Computed values

At the r2SCAN+rVV10 level, YB12(100) [Fm-3m] on an YScO3(100) [Pnma] substrate (remark: this method failed a lab check: work of separation) shows a W_sep of 2.03 J/m².

At the HSE06 with spin–orbit coupling level, the junction between Ge and GaAs0.1875P0.4375Sb0.375, pseudomorphic on Ge(110) (remark: this method failed a lab check: barrier for electrons) shows a CBO (GaAs0.1875P0.4375Sb0.375 relative to Ge) of 0.267 eV.

According to r2SCAN with HSE06 band edges, SiO2 with a Zn3Nb overlayer (remark: a learned potential made the glass; doubtful) has an EF − Ev at the interface of 5.38 eV.

According to r2SCAN+rVV10 with HSE06 band edges, a Hf(0001) [P63/mmc] contact to KLaS2(10-14) [R-3m], coincidence cell 4 (remark: this method failed a lab check: a barrier's change between two metals on one substrate) has an Ec − EF at the interface of 0.304 eV and an EF − Ev at the interface of 3.14 eV.

At the HSE06 with spin–orbit coupling level, the junction between Zn0.5Cd0.5Se and Zn0.375Cd0.1875Mg0.4375Se, pseudomorphic on InP(001) shows a CBO (Zn0.375Cd0.1875Mg0.4375Se relative to Zn0.5Cd0.5Se) of 0.450 eV, a VBO (Zn0.5Cd0.5Se relative to Zn0.375Cd0.1875Mg0.4375Se) of 0.319 eV, a theoretical band gap Eg of Zn0.5Cd0.5Se of 1.75 eV and a theoretical band gap Eg of Zn0.375Cd0.1875Mg0.4375Se of 2.52 eV.

At the DFT (PBEsol) level, ZrLa2O5 [Pnma] shows a bulk elastic modulus of 145 GPa.

At the r2SCAN+rVV10 level, Ag(111) [Fm-3m] on a Na3As(10-10) [P63/mmc] substrate, coincidence cell 2 shows a smallest cross-interface atomic separation of 2.74 Å and an interfacial dipole of 2.29 eV.

According to r2SCAN+rVV10 with HSE06 band edges, a NbAs2(20-1) [C2/m] contact to SmSF(001) [P4/nmm] (remark: this method failed a lab check: a barrier's change between two metals on one substrate; 4f levels left out) has an Ec − EF at the interface of 0.0129 eV and an EF − Ev at the interface of 2.03 eV.